1. orthorhombic Pt₅Ag₃ (space group Amm2): DFT-HSE06 (remark: doubtful: it includes the strain energy of another functional's geometry) formation enthalpy 0.0 eV atom⁻¹
2. HfTiNbSi6 (space group Cm), neutral Si vacancy (next to 1 Nb, 5 Si and 4 Ti), 36-atom cell, from the pure elements: DFT-r2SCAN formation energy 2.0 eV
3. fluorite-type PtSn2 (space group Fm-3m): vdW-DF3-opt1 (remark: doubtful: it includes the strain energy of another functional's geometry) formation enthalpy -0.4 eV atom⁻¹
4. monoclinic HgZn₂Se₃(010) slab (space group Cc), 12.3 Å thick: PET-OMat-S (machine-learned potential) E_surf 0.2 J/m^2
5. rhombohedral Au₂SnSb(112̄0) slab (space group R3m), 10.3 Å thick: DFT-HSE06 (remark: doubtful: it includes the strain energy of another functional's geometry) E_surf 0.3 J/m^2
6. tetragonal RuIn₃ (space group P4₂/mnm): DFT-PBEsol computed minimum direct band gap 0.596 eV
7. hexagonal BaCeN₂ (space group P6₃/mmc): DFT-r2SCAN computed minimum direct band gap 1.182 eV
8. ScZr₂Zn₆, thin film exposing the (101̄0) face, thickness ≈ 13 Å, indexed as {11-20} in the underlying hexagonal cell, Mg substituted for the outermost Zn: DFT (LDA) work function Φ 3.5 eV